DFT results

DFT-PBE run on Sc2GaAlN4 (Cm), -3% biaxial strain in the (001) plane finished: calculated electronic band gap = 1.10 eV